With scalar-relativistic LDA, we obtain for an isolated neutral Na–Zr atom pair (lowest electronic state found, head-on collision, by centre-of-mass energy) (remark: not checked against measurements) a closest-approach distance at 1 eV of 2.040 angstrom, a closest-approach distance at 3 eV of 1.817 angstrom, a closest-approach distance at 10 eV of 1.528 angstrom, a closest-approach distance at 30 eV of 1.257 angstrom, a closest-approach distance at 100 eV of 0.942 angstrom and a closest-approach distance at 300 eV of 0.696 angstrom. Calculations on an isolated neutral Br–Sr atom pair (lowest electronic state found, head-on collision, by centre-of-mass energy) with scalar-relativistic CCSD(T) (remark: not checked against measurements) yield a closest-approach distance at 1 eV of 2.039 angstrom, a closest-approach distance at 3 eV of 1.950 angstrom, a closest-approach distance at 10 eV of 1.757 angstrom, a closest-approach distance at 30 eV of 1.495 angstrom, a closest-approach distance at 100 eV of 1.159 angstrom and a closest-approach distance at 300 eV of 0.876 angstrom. With scalar-relativistic r2SCAN, we obtain for an isolated neutral Kr–Cs atom pair (lowest electronic state found, head-on collision, by centre-of-mass energy) (remark: not checked against measurements) a closest-approach distance at 1000 eV of 0.698 angstrom and a closest-approach distance at 3000 eV of 0.489 angstrom. Calculations on an isolated pair of neutral Zr and Tc atoms (lowest electronic state found, head-on collision, by centre-of-mass energy) with scalar-relativistic MP2 (remark: not checked against measurements; less sure, as one determinant describes the pair poorly; far from CCSD(T), as second order isn't enough) yield a closest-approach distance at 1 eV of 1.551 angstrom, a closest-approach distance at 3 eV of 1.522 angstrom and a closest-approach distance at 10 eV of 1.442 angstrom.